DFT results

Crystal, Space group, Theory, Aggregate compressional wave velocity V_P [km s⁻¹], Transverse wave speed c_T in a polycrystalline solid [km s⁻¹], Debye temperature Θ_D from the average sound velocity [K], lab value
Zn3Mg2S4O, C2, GGA-PBEsol, 5.731, 2.828, 358.6, -
Ti2Cs2Te3Se, P1, GGA-PBEsol, 2.178, 1.164, 114.6, -
AgAlSiTe2Se2, C2, GGA-PBEsol, 3.466, 1.937, 214.6, -
AgCd3Ca4, Im-3m, HSE, 3.532, 2.001, 217.7, -
Ga2AlIn3N5As, Cm, PET-OMat-S (machine-learned potential), 5.451, 2.882, 386.1, -
Al2Ga7InAs2Sb8, Pm, PET-OMat-S+D3(BJ) (machine-learned potential), 4.097, 2.297, 249.8, -
Al2AsSb, Pmc2_1, GGA-PBEsol, 5.113, 2.833, 317.3, -
Sn3Zn3TaZr2Mg3, P-1, r²SCAN, 4.829, 2.813, 348.1, -
Al3GaSb2As2, Cmm2, r²SCAN, 5.147, 2.972, 331.6, -
CoFe5, P2/m, r²SCAN, 6.066, 3.139, 463.0, -
Al3ZnEu, F222, GGA-PBEsol, 4.962, 2.955, 360.5, -
Co2Ir3W, C2/m, GGA-PBEsol, 5.436, 3.072, 430.6, -
NiCoB2, Pmc2_1, GGA-PBEsol, 8.036, 4.240, 714.6, -
Y5ScGa2O2, Amm2, GGA-PBEsol, 5.318, 3.079, 376.7, -
PtCuNb16, Cmmm, GGA-PBEsol, 5.322, 2.470, 321.8, -
HfTiMoNi, F-43m, MACE-MPA-0 (machine-learned potential), 4.841, 2.518, 333.8, -
Cu3PtY3La, Pmm2, GGA-PBEsol, 3.741, 1.720, 206.7, -
CrSc2H6, Fm-3m, PET-OMat-S+D3(BJ) (machine-learned potential), 7.439, 4.380, 737.1, -
B5As3Sb2, C2, GGA-PBEsol, 6.863, 4.364, 577.4, -
Al3GaAs2SbP, Pm, PET-OMAD-S+D3(BJ) (machine-learned potential), 5.313, 2.905, 339.8, -
rock-salt KCl, Fm-3m, GGA-PBEsol, 3.995, 2.228, 237.3, "longitudinal speed of sound = 3.929 km/s (rock salt, single crystal, 298 K, Hill average of single-crystal elastic constants, ultrasonic pulse), transverse speed of sound = 2.18 km/s (sylvite), Debye temperature = 235 K (cubic)"
NiCo3, I4/mmm, r²SCAN, 6.215, 3.345, 504.7, -
K2SiAsP, Ima2, GGA-PBEsol, 4.016, 2.187, 239.9, -
Ga4PtPd3La3, Imm2, GGA-PBEsol, 3.729, 1.583, 193.8, -
FeCoPd2, I4/mmm, GGA-PBEsol, 5.652, 3.047, 431.1, -
GaAl3Ni2Y2, Cm, GGA-PBEsol, 5.725, 3.292, 421.8, -
Ga6InAl3P10, P1, MACE-MPA-0+D3(BJ) (machine-learned potential), 6.199, 3.317, 401.2, -
Si8C2SnGe5, Fmm2, PET-MAD-S 1.6 (machine-learned potential), 6.417, 3.696, 460.7, -
V2TiO5, Cmcm, GGA-PBEsol, 7.235, 3.226, 487.2, -
Pt4Ta4Si3Ge, Cm, GGA-PBEsol, 4.693, 2.412, 323.5, -
CrTiHf2C4, C2/m, GGA-PBEsol, 7.063, 4.272, 639.1, -
NaKRbSb, F-43m, PET-OMat-S (machine-learned potential), 2.641, 1.291, 130.9, -